First-principles data

With DFT-PBEsol, we obtain for Si replacing C (next to 6 V) in Ta2Nb2V3C7 (R-3m) (4.76% Si substitution) a mean density of states in a window of roughly ±0.4 eV centred on EF of 0.480 states/eV per atom.
Calculations on K substituting for La (next to 3 As, 2 Bi and 1 Te) in La6BiAs3Te2 (P-1) (1 in 18) with DFT-r2SCAN yield a mean density of states in a window of roughly ±0.4 eV centred on EF of 0.302 states/eV per atom.
With BLYP, we obtain for Zn replacing Cu (site 2 of 3) in Cu2O3 (Cmmm) (1 out of 12) a mean density of states in a window of roughly ±0.4 eV centred on EF of 0.669 states/eV per atom, a degree of spin polarisation around EF of -0.67 %, a total spin magnetic moment of the cell of 0.444 μB and a largest local spin magnetic moment μ_spin of 0.028 μB.
Calculations on NiAlCu3 (Cm) with DFT-HSE06 yield a mean density of states in a window of roughly ±0.4 eV centred on EF of 0.298 states/eV per atom.
With DFT-HSE06, we obtain for BaSrRh6Zn4 (P6/mmm) a mean density of states in a window of roughly ±0.4 eV centred on EF of 0.509 states/eV per atom, a Hill shear modulus of 51.69 GPa, a Young's modulus (Voigt–Reuss–Hill average) of 135.0 GPa, an elastic constant C11 of 170.3 GPa, an elastic constant C12 of 80.29 GPa and an elastic constant C13 of 83.19 GPa.
Calculations on Nb substituting for Ta in ZrTiTa2Si8 (C2) (1 in 6) with DFT-r2SCAN yield a mean density of states in a window of roughly ±0.4 eV centred on EF of 0.388 states/eV per atom.
Calculations on MgLaPtGe2 (I-4m2) with DFT (LDA) yield a mean density of states in a window of roughly ±0.4 eV centred on EF of 0.268 states/eV per atom.
With DFT (LDA), we obtain for a neutral P vacancy defect in HfV2P (Cmcm) (simulation box of 24 atoms) a mean density of states in a window of roughly ±0.4 eV centred on EF of 0.806 states/eV per atom.
Calculations on Ni substituting for Pd (site 2 of 2) in MnFe2Co4Pd2 (P3m1) (25% Ni) with DFT (LDA) yield a mean density of states in a window of roughly ±0.4 eV centred on EF of 1.326 states/eV per atom, a degree of spin polarisation around EF of -38.03 %, a total spin magnetic moment of the cell of 31.43 μB and a largest local spin magnetic moment μ_spin of 2.873 μB.
Calculations on Ga3BNAs3 (P1) with DFT-PBEsol yield a mean density of states in a window of roughly ±0.4 eV centred on EF of 0.125 states/eV per atom.
Calculations on Hf replacing La in MgLa2MoO6 (R-3) (1 out of 6) with DFT-PBEsol yield a mean density of states in a window of roughly ±0.4 eV centred on EF of 0.287 states/eV per atom, a degree of spin polarisation around EF of 94.61 %, a total spin magnetic moment of the cell of 7 μB and a largest local spin magnetic moment μ_spin of 1.692 μB.
Calculations on BaCaCu2Si2 (P-3m1) with MS-B86bl (remark: doubtful) yield a mean density of states in a window of roughly ±0.4 eV centred on EF of 0.532 states/eV per atom.